Simulation summary

monoclinic Cu$_2$Sn$_2$As$_3$Sb (No. 5) by LDA -> density of states within about 0.2 eV of the Fermi level 0.450 states/eV per atom
tetragonal PdAuIn$_2$ (No. 123) by MGGAC -> density of states within about 0.2 eV of the Fermi level 0.260 states/eV per atom, mean Fermi velocity 10.68 10⁵ m/s
monoclinic Ga$_4$N$_3$P (No. 8) by r²SCAN -> formation energy -0.4 eV per atom
Ta3Sb (Pm-3n) by OFR2 -> density of states within about 0.2 eV of the Fermi level 0.399 states/eV per atom
trigonal HfZr$_4$TaN$_6$ (No. 156) by HSE (remark: doubtful: it includes the strain energy of another functional's geometry) -> formation energy -1.7 eV per atom
trigonal Ti$_3$CN$_2$ (No. 164) by LDA -> density of states within about 0.2 eV of the Fermi level 0.366 states/eV per atom
monoclinic CsRbThSnS$_4$ (No. 10) by HSE -> mean distance from the Sn site to its 6 nearest neighbours 2.959 Å
orthorhombic ScNi$_2$Zn (No. 71) by PBEsol+DMFT -> largest lasting moment of a d shell in the paramagnet 0.084 μB, largest instantaneous moment of a d shell 0.974 μB, mass enhancement of the quasiparticles 1.216
orthorhombic Sr$_3$CaO$_4$ (No. 65) by r2SCAN+D3(BJ)-ATM -> static dielectric constant 18
tetragonal Sr$_2$Ca$_2$Bi$_2$S (No. 139), uniaxial strain ∥ [001]: -4.5%, transverse dimensions constant by r²SCAN -> energy relative to the unstrained cell 21.18 meV/atom, uniaxial stress, positive in tension -4.748 GPa
tetragonal CdSnN$_2$ (cadmium tin nitride) (No. 122), lattice parameters set to CdGeN$_2$ values by LAK -> calculated band gap 0.6 eV
orthorhombic ZnCdCl$_4$ (No. 17) by GGA-PBEsol -> static dielectric constant 6
MgCu5 (Cmmm), on the lattice of MgNi5 by r²SCAN -> mean distance to the nearest neighbour 2.478 Å, mean distance from the Cu site to its 12 nearest neighbours 2.517 Å
orthorhombic MgGeZn$_2$O$_4$ (No. 25) by HSE -> calculated smallest direct gap 3.425 eV
hexagonal Ti$_5$Zr (No. 189), lattice parameters set to Ti$_5$Ta values by HSEsol+SOC -> calculated band gap 0.0 eV
HfZrZnIn (P4mm), on the lattice of HfTiZnIn by PET-OMAD-S (machine-learned potential) (remark: without LO-TO splitting) -> highest zone-center phonon 236 cm⁻¹